Simulation summary

IrMoO5 (#2)
functional: r2SCAN+rVV10
cell volume per atom: 11.0 Å³/atom

Cu4Mo4S7 (#7), spin-restricted
functional: r2SCAN+rVV10
ΔHf: -0.58 eV/atom

ZrSi3 (#63)
functional: r²SCAN
calculated density: 4.19 g/cm3
decomposition energy (negative if stable): 47 meV/atom
cohesive energy (E_coh): 5.37 eV/atom
density of states at the Fermi energy: 0.19 per eV per atom

BaCoGaN2 (#139)
functional: r²SCAN
magnetic moment: 0.00 μB per atom

Na3NbO4 (I-43m), element: Li
functional: r²SCAN
avg. E_bind per interstitial Li atom: -0.34 eV
average open-circuit voltage (OCV) for Li insertion: -0.34 V
volume expansion upon Li insertion: 66.9 %
energy above competing phases after full Li insertion: 248 meV/atom

MgTcO3 (#161), (10-14) face
functional: r²SCAN
remark: may be polar
surface energy per unit area: 1.83 J/m2

PrB2O4Cl (P21)
functional: r2SCAN+rVV10
bulk modulus: 76 GPa

Os2VGe (Fm-3m)
functional: r²SCAN
calculated VBM–CBM gap: 0.00 eV